Calculated properties

Crystal	Symmetry	Case	Functional	Remark	Result
cubic diamond (carbon)	-	Ag substitutional (Ag_C), charge -2, spin 1/2, about Cs symmetry, nucleus: C with 3 C at 1.48 to 1.49 Å and 1 Ag at 1.91 Å, with the most spin	HSE06	-	isotropic ¹³C hyperfine coupling a 70.4 MHz; axial ¹³C hyperfine coupling b (A∥ = a + 2b) 44.6 MHz; net spin on the atom (in its Voronoi cell) 0.356 electrons; net s spin on the atom (in its PAW sphere) 0.017 electrons; net p spin on the atom (in its PAW sphere) 0.239 electrons
4H-SiC	P63mc	vanadium (V, which isn't a vacancy) on Si's site next to interstitial F, 4H polytype, charge -1, spin 1/2, on the hexagonal site of Si, about Cs symmetry, nucleus: C with 3 Si at 1.85 to 1.87 Å and 1 V at 1.99 Å, 1.99 Å from the atom with the most spin	r2SCAN on HSE06 geometries	in a test radical the isotropic part was over 25% off the all-electron value	isotropic ¹³C hyperfine coupling a -13.9 MHz; axial ¹³C hyperfine coupling b (A∥ = a + 2b) -1.41 MHz